transition-state theory on HSE06//r2SCAN+rVV10 with r2SCAN+rVV10's prefactor predicts that a single Ga adatom on bare InP(110) (remark: the same calculation in r2SCAN+rVV10 missed its lab check on barriers) has a hopping rate per path in the second easiest direction at 25 °C of 6.1e+06 s⁻¹, a hopping rate per path in the second easiest direction at 100 °C of 7.7e+07 s⁻¹, a hopping rate per path in the second easiest direction at 250 °C of 1.4e+09 s⁻¹ and a hopping rate per path in the second easiest direction at 400 °C of 6.9e+09 s⁻¹. transition-state theory on PBEsol predicts that an isolated B adatom on W(211) (remark: the same calculation in r2SCAN+rVV10 missed its lab check on barriers; the saddle lies beneath the surface; the prefactor is assumed, and may be tenfold off) has a hopping rate per path in the second easiest direction at 25 °C of 5.9e-14 s⁻¹, a hopping rate per path in the second easiest direction at 100 °C of 1.1e-08 s⁻¹, a hopping rate per path in the second easiest direction at 250 °C of 0.012 s⁻¹ and a hopping rate per path in the second easiest direction at 400 °C of 28 s⁻¹.